DFT results

According to HSE06-D3//r2SCAN+rVV10, ZrCp(NMe2)3 adsorbed on Ge(100)-(2×1), with one H on each dimer atom (molecular adsorption, coverage 0.78 nm⁻²) (remark: not checked against measurements; at best metastable, as a reacted form is lower in r2SCAN+rVV10) has an adsorption energy E_ads (negative = exothermic) of -0.86 eV.
According to rev-vdW-DF2//r2SCAN+rVV10, Si2Cl6 on the (111) face of fluorinated bixbyite In2O3 with 3.4 bridging F/nm² (molecular adsorption, coverage 0.56 nm⁻²) (remark: not checked against measurements; at best metastable, as a reacted form is lower in r2SCAN+rVV10; a bond of the surface opens) has an adsorption energy E_ads (negative = exothermic) of -0.95 eV.
At the RPBE//rev-vdW-DF2 level, TiI4 on Al-terminated Al3Ti(110) with 6.4 I atoms per nm² preadsorbed (A = 1.4 nm²) (remark: the same calculation in rev-vdW-DF2 missed its lab check on clean surfaces; the layer has a lower arrangement that the search missed) shows an E_ads (negative if bound) of 0.30 eV.
At the rev-vdW-DF2 level, MoCl5 adsorbed on bare TiN(111), ending in Ti (coverage 1.08 per nm², intact) (remark: the same calculation in r2SCAN+rVV10 missed its lab check; at best metastable, as a reacted form is lower in r2SCAN+rVV10) shows an adsorption energy E_ads (negative = exothermic) of -9.11 eV.